First-principles data

## monoclinic HfO2, neutral Vac_O (3-fold site), oxygen-rich, 24 atoms/cell
PBE results
remark: doubtful: it includes the strain energy of another functional's geometry
defect formation energy: 6.51 eV

## MgNa2SiO4 (Pc), neutral Vac_O (site 2 of 4), 32-atom supercell, elemental reference states
MACE-MPA-0 (machine-learned potential) results
defect formation energy: 6.24 eV

## ordered Ge0.875Si0.125 (R3m), neutral Vac_Ge (site 3 of 7), germanium-rich, 32 atoms/cell
PBEsol results
remark: doubtful
defect formation energy: 2.12 eV

## ordered Hf0.25Zr0.75O2 (Pmm2), neutral Vac_O (site 2 of 6), 24-atom supercell, elemental reference states
LDA results
defect formation energy: 6.56 eV

## rutile-type SiO2, neutral Vac_Si, silicon-rich, 24 atoms/cell
PBEsol+D3(BJ) results
remark: doubtful: it includes the strain energy of another functional's geometry
defect formation energy: 14.26 eV

## GaInS3 (R3c), neutral Vac_Ga, 40-atom supercell, elemental reference states
r2SCAN results
defect formation energy: 4.87 eV

## ordered Sn0.5Ge0.5O (P4/nmm), neutral Vac_Ge, 32-atom supercell, elemental reference states
MACE-MPA-0 (machine-learned potential) results
remark: doubtful: it includes the strain energy of another functional's geometry
defect formation energy: 1.31 eV

## SiC (P63/mmc), neutral Vac_Si, silicon-rich, 48 atoms/cell
optB88-vdW results
remark: doubtful: it includes the strain energy of another functional's geometry
defect formation energy: 1.00 eV

## half-Heusler PtScSb (F-43m), neutral Vac_Pt, 24-atom supercell, elemental reference states
r2SCAN results
defect formation energy: 2.43 eV

## AlCu3 (P21/m), neutral Vac_Cu (next to 1 Al and 11 Cu), copper-rich, 32 atoms/cell
revPBE results
remark: doubtful: it includes the strain energy of another functional's geometry
defect formation energy: 1.11 eV

## Ga2SeS (P3m1), neutral Se vacancy (site 1 of 2), 32-atom cell, from the pure elements
PBE+D3(BJ) results
defect formation energy: 2.67 eV

## Si4C3Ge (Pmm2), neutral Vac_Ge, 32-atom supercell, elemental reference states
LDA results
remark: doubtful: it includes the strain energy of another functional's geometry
defect formation energy: 0.33 eV

## ordered CoGe0.25Si0.75 (R3), neutral Si_Co (next to 6 Co, 1 Ge and 6 Si), 32-atom supercell, elemental reference states
SevenNet-0 (machine-learned potential) results
defect formation energy: 2.42 eV

## Ga2Te5 (I4/m), neutral H_i, tellurium-rich, 28 atoms/cell
PBEsol results
defect formation energy: 1.07 eV

## α-Bi2SeO5, neutral Vac_O (site 1 of 6), 32-atom supercell, elemental reference states
r2SCAN+D3(BJ) results
defect formation energy: 2.60 eV

## Zr8C3N5 (P1), neutral C-on-N antisite (site 5 of 5), 32-atom cell, from the pure elements
PET-OMat-S (machine-learned potential) results
defect formation energy: 1.82 eV

## Li4NF (I41/a), neutral Vac_F, 24-atom supercell, elemental reference states
PBE+D3(BJ) results
remark: doubtful: it includes the strain energy of another functional's geometry
defect formation energy: 6.30 eV

## Si3CGe2 (Cm), neutral Vac_Si (next to 2 C), 30-atom supercell, elemental reference states
revPBE results
remark: doubtful: it includes the strain energy of another functional's geometry
defect formation energy: 1.59 eV

## AgNa3S2 (Ibam), neutral S_Ag, 24-atom supercell, elemental reference states
r2SCAN results
defect formation energy: 1.29 eV

## ZnCaPI (R3m), neutral Ca_Zn, 28-atom supercell, elemental reference states
PBE results
defect formation energy: -2.26 eV

## PbGeC2 (P-4m2), neutral Vac_C, 32-atom supercell, elemental reference states
r2SCAN results
remark: doubtful: it includes the strain energy of another functional's geometry
defect formation energy: 0.10 eV

## WSeTe (P-6m2), neutral W-on-Se antisite, 24-atom cell, from the pure elements
LDA results
remark: doubtful: it includes the strain energy of another functional's geometry
defect formation energy: 5.92 eV

## NbWTe4 (P-6m2), neutral Te vacancy (next to 3 W), 24-atom cell, from the pure elements
LDA results
remark: doubtful: it includes the strain energy of another functional's geometry
defect formation energy: 3.78 eV

## Cd5ZnSe3Te3 (Cm), neutral Se vacancy (site 2 of 3), 36-atom cell, from the pure elements
PBEsol results
defect formation energy: 2.56 eV

## MoB2 (P63/mmc), neutral B vacancy (site 3 of 3), 48-atom cell, B-rich
LDA results
remark: doubtful: it includes the strain energy of another functional's geometry
defect formation energy: 1.03 eV

## ordered W0.5Mo0.5O2 (P-6m2), neutral O_i, 24-atom supercell, elemental reference states
optB86b-vdW results
remark: doubtful: it includes the strain energy of another functional's geometry
defect formation energy: 2.85 eV

## B4PN3 (P-43m), neutral P_N, 64-atom supercell, elemental reference states
PBE results
defect formation energy: 2.39 eV

## CuPt-ordered GaP0.5As0.5, neutral Cu_i, 28-atom supercell, elemental reference states
PBEsol results
defect formation energy: 1.96 eV

## CsCl-type AlCo, neutral Vac_Co, aluminum-rich, 32 atoms/cell
LDA results
remark: doubtful: it includes the strain energy of another functional's geometry
defect formation energy: 0.17 eV

## ordered Mg0.375Zn0.625O (Amm2), neutral Vac_Mg (site 2 of 2), 32-atom supercell, elemental reference states
MACE-MPA-0+D3(BJ) (machine-learned potential) results
defect formation energy: 7.25 eV

## SnGeSi10 (P1), neutral Vac_Si (site 7 of 10), 24-atom supercell, elemental reference states
PET-OMat-S (machine-learned potential) results
defect formation energy: 1.83 eV

## Be4TeO7 (F-43m), neutral H_i, 48-atom supercell, elemental reference states
SevenNet-0 (machine-learned potential) results
defect formation energy: -0.63 eV